When cubic InRh₄Te₈ (space group F4̄3m) is calculated with r2SCAN+rVV10, the volume is 27.8 Å3/atom.
When tetragonal MgTaZn₂ (space group P4/mmm) is calculated with r²SCAN, the λ_dip (reflectance) is 580 nm and the reflectance at the dip minimum is 49 %.
We ran r²SCAN on monoclinic CmTiO₃Cl (space group C2/m) and found that its electron effective mass is 8.20 mₑ.
We ran r²SCAN on MnPt6In (space group P4/mmm) and found that its closest Mn–Pt contact distance is 2.76 Å, its Pt–Pt nearest-neighbor distance is 2.76 Å and its closest Pt–In contact distance is 2.80 Å.
When monoclinic Cs₄S₅Sb₂ (space group Cm) is calculated with r2SCAN+rVV10 shifted to the HSE06 gap, the index of refraction at 7° to the a-axis for a wavelength of 589 nm is 2.02, the index of refraction at 589 nm almost perpendicular to the ab-plane is 2.15 and the n (E ∥ b, λ = 589 nm) is 2.17.
When cubic As₅PZn₈ (space group F4̄3m) is calculated with r²SCAN, the reflectance (λ = 450 nm) is 38 %, the reflectance (λ = 550 nm) is 32 %, the reflectance (λ = 633 nm) is 27 % and the reflectance (λ = 650 nm) is 28 %.
When FeRhIr (space group I4mm) is calculated with r²SCAN, the interband part of Im ε(ω) at a photon energy of 3 eV is 18 and the interband part of Im ε(ω) at a photon energy of 5 eV is 6.2.
We ran r2SCAN+rVV10 shifted to the HSE06 gap on K2CeI2Cl4 (space group C2/m) and found that its calculated blueshift of the absorption onset from the bandgap is 0.27 eV, its direct-transition absorption onset at α = 10 × 10⁴ cm⁻¹ is 2.54 eV, its direct contribution to the absorption coefficient at 589 nm is 0.00 per μm and its ideal solar cell efficiency η (thickness L = 0.5 μm, direct absorption) is 11.8 %.
When face-centered cubic rubidium is calculated with r²SCAN, the L* value is 91, the a* is 1, the CIELAB yellow-blue coordinate b* is 9 and the CIELAB chroma C* is 9.
We ran r²SCAN on orthorhombic Pb₅Sc₆ (space group Ibam) and found that its single-crystal elastic constant C44 is 34.9 GPa, its single-crystal elastic constant C55 is 38.9 GPa and its single-crystal elastic constant C66 is 35.3 GPa.
When orthorhombic In₄IrY (space group Pmma) is calculated with r²SCAN, the Re(ε) at 633 nm is -0.67 and the imaginary permittivity ε″ at 633 nm is 33.
When super-Cmcm indium antimonide is calculated with r2SCAN+rVV10, the plasma frequency ωp is 6.04 eV, the Fermi velocity vF (rms) is 11.0 ×10⁵ m/s, the electrical resistivity times electron MFP is 15.7 ×10⁻¹⁶ Ω m², the smallest principal plasma frequency is 3.55 eV, the ωp,max is 7.24 eV and the ρ0λ along the best axis is 10.8 ×10⁻¹⁶ Ω m².